Simulation summary

At the r2SCAN+rVV10 shifted to the HSE06 gap level, Rb₂Sc₂PaSe₆ (space group C2/m) shows a theoretical onset above band gap of 0.02 eV, an onset of direct absorption at 10 per μm of 4.06 eV, a direct absorption at 589 nm of 6.0 per μm and an efficiency of an ideal solar cell 0.5 μm thick by direct absorption of 20.2 %.
According to r2SCAN+rVV10 shifted to the HSE06 gap, LiBaGaSb₂ (space group I-4m2) has a theoretical onset above band gap of 0.03 eV, an onset of direct absorption at 10 per μm of 1.37 eV, a direct absorption at 589 nm of 29 per μm and an efficiency of an ideal solar cell 0.5 μm thick by direct absorption of 6.5 %.
At the r2SCAN+rVV10 shifted to the HSE06 gap level, C₉H₈ClN₉O₆ (space group P-1) shows a theoretical onset above band gap of 0.01 eV, an onset of direct absorption at 10 per μm of 2.57 eV, a direct absorption at 589 nm of 0.00 per μm and an efficiency of an ideal solar cell 0.5 μm thick by direct absorption of 11.5 %.
At the r2SCAN shifted to the HSE06 gap level, BaCaGe (space group P4/nmm) shows a theoretical onset above band gap of 0.01 eV, an onset of direct absorption at 10 per μm of 1.59 eV, a direct absorption at 589 nm of 37 per μm and an efficiency of an ideal solar cell 0.5 μm thick by direct absorption of 12.4 %.
At the r2SCAN shifted to the HSE06 gap level, TlFe₂Se₂ (space group Cmcm) shows a theoretical onset above band gap of 0.04 eV, an onset of direct absorption at 10 per μm of 1.33 eV, a direct absorption at 589 nm of 19 per μm and an efficiency of an ideal solar cell 0.5 μm thick by direct absorption of 30.2 %.
At the r2SCAN+rVV10 shifted to the HSE06 gap level, Ag3Hg2In3Te8 (space group P-4) shows a theoretical onset above band gap of 0.08 eV, an onset of direct absorption at 10 per μm of 1.90 eV, a direct absorption at 589 nm of 17 per μm and an efficiency of an ideal solar cell 0.5 μm thick by direct absorption of 21.6 %.
At the r2SCAN shifted to the HSE06 gap level, BiRuO₄ (space group P2₁/c) shows a theoretical onset above band gap of 0.08 eV, an onset of direct absorption at 10 per μm of 1.57 eV, a direct absorption at 589 nm of 53 per μm and an efficiency of an ideal solar cell 0.5 μm thick by direct absorption of 30.1 %.
According to r2SCAN+rVV10 shifted to the HSE06 gap, Tl2PbPuCl8 (space group P2/m) has a theoretical onset above band gap of 0.07 eV, an onset of direct absorption at 10 per μm of 5.04 eV, a direct absorption at 589 nm of 1.2 per μm and an efficiency of an ideal solar cell 0.5 μm thick by direct absorption of 25.5 %.
At the r2SCAN+rVV10 shifted to the HSE06 gap level, Cs₃Zr₇BCl₂₀ (space group R-3c) shows a theoretical onset above band gap of 0.03 eV, an onset of direct absorption at 10 per μm of 2.05 eV, a direct absorption at 589 nm of 11 per μm and an efficiency of an ideal solar cell 0.5 μm thick by direct absorption of 15.7 %.
According to r2SCAN+U shifted to the HSE06 gap, Ba₂YCr₃O₇ (space group Pmmm) has a theoretical onset above band gap of 0.41 eV, an onset of direct absorption at 10 per μm of 2.01 eV and an efficiency of an ideal solar cell 0.5 μm thick by direct absorption of 18.2 %.
According to r2SCAN shifted to the HSE06 gap, La₄PrN₅ (space group Immm) (remark: 4f levels left out) has a theoretical onset above band gap of 0.10 eV, an onset of direct absorption at 10 per μm of 0.98 eV, a direct absorption at 589 nm of 20 per μm and an efficiency of an ideal solar cell 0.5 μm thick by direct absorption of 23.3 %.
According to r2SCAN+rVV10 shifted to the HSE06 gap, Rb₄NpPu₃S₈ (space group R-3m) has a theoretical onset above band gap of 0.00 eV, an onset of direct absorption at 10 per μm of 1.95 eV, a direct absorption at 589 nm of 15 per μm and an efficiency of an ideal solar cell 0.5 μm thick by direct absorption of 28.5 %.
At the r2SCAN shifted to the HSE06 gap level, LiBaGaAs₂ (space group C2/m) shows a theoretical onset above band gap of 0.17 eV, an onset of direct absorption at 10 per μm of 2.27 eV, a direct absorption at 589 nm of 9.1 per μm and an efficiency of an ideal solar cell 0.5 μm thick by direct absorption of 24.8 %.
At the r2SCAN+rVV10 shifted to the HSE06 gap level, Tl₂Nb₃Br₉ (space group C2/m) shows a theoretical onset above band gap of 0.02 eV, an onset of direct absorption at 10 per μm of 1.49 eV, a direct absorption at 589 nm of 0.00 per μm and an efficiency of an ideal solar cell 0.5 μm thick by direct absorption of 21.4 %.
At the r2SCAN+rVV10 shifted to the HSE06 gap level, W₃MoS₈ (space group P-6m2) shows a theoretical onset above band gap of 0.83 eV, an onset of direct absorption at 10 per μm of 2.33 eV, a direct absorption at 589 nm of 0.32 per μm and an efficiency of an ideal solar cell 0.5 μm thick by direct absorption of 11.6 %.
At the r2SCAN+rVV10 shifted to the HSE06 gap level, LuCmTe₃ (space group Cmcm) shows a theoretical onset above band gap of 0.83 eV, an onset of direct absorption at 10 per μm of 2.01 eV, a direct absorption at 589 nm of 11 per μm and an efficiency of an ideal solar cell 0.5 μm thick by direct absorption of 8.8 %.
At the r2SCAN+rVV10 shifted to the HSE06 gap level, TlOsBr6 (space group C2/c) shows a theoretical onset above band gap of 0.13 eV, an onset of direct absorption at 10 per μm of 1.42 eV, a direct absorption at 589 nm of 27 per μm and an efficiency of an ideal solar cell 0.5 μm thick by direct absorption of 30.1 %.
According to r2SCAN shifted to the HSE06 gap, Na₃LiCe₂S₆ (space group C2/m) has a theoretical onset above band gap of 0.12 eV, an onset of direct absorption at 10 per μm of 2.67 eV, a direct absorption at 589 nm of 0.00 per μm and an efficiency of an ideal solar cell 0.5 μm thick by direct absorption of 10.7 %.
At the r2SCAN+U shifted to the HSE06 gap level, MnFeO(BO3) (space group Pnma) shows a theoretical onset above band gap of 0.31 eV, an onset of direct absorption at 10 per μm of 2.27 eV, a direct absorption at 589 nm of 4.2 per μm and an efficiency of an ideal solar cell 0.5 μm thick by direct absorption of 21.4 %.
According to r2SCAN+rVV10 shifted to the HSE06 gap, C₂H₆ClCuN₇ (space group P2₁/c) has a theoretical onset above band gap of 0.06 eV, an onset of direct absorption at 10 per μm of 3.37 eV, a direct absorption at 589 nm of 0.00 per μm and an efficiency of an ideal solar cell 0.5 μm thick by direct absorption of 4.7 %.
According to r2SCAN shifted to the HSE06 gap, YAg₂ScS₄ (space group P2/m) has a theoretical onset above band gap of 0.47 eV, an onset of direct absorption at 10 per μm of 3.27 eV, a direct absorption at 589 nm of 0.00 per μm and an efficiency of an ideal solar cell 0.5 μm thick by direct absorption of 4.9 %.
At the r2SCAN shifted to the HSE06 gap level, TlPb₄Sb₃O₁₃ (space group R3m) shows a theoretical onset above band gap of 0.62 eV, an onset of direct absorption at 10 per μm of 3.79 eV, a direct absorption at 589 nm of 0.00 per μm and an efficiency of an ideal solar cell 0.5 μm thick by direct absorption of 6.9 %.
At the r2SCAN+rVV10 shifted to the HSE06 gap level, C16H8F6O6S2 (space group P-1) shows a theoretical onset above band gap of 0.01 eV, an onset of direct absorption at 10 per μm of 2.55 eV, a direct absorption at 589 nm of 0.00 per μm and an efficiency of an ideal solar cell 0.5 μm thick by direct absorption of 10.9 %.
At the r2SCAN+rVV10 shifted to the HSE06 gap level, Rb₂HgTeS (space group P2₁/m) shows a theoretical onset above band gap of 0.02 eV, an onset of direct absorption at 10 per μm of 2.33 eV and an efficiency of an ideal solar cell 0.5 μm thick by direct absorption of 27.4 %.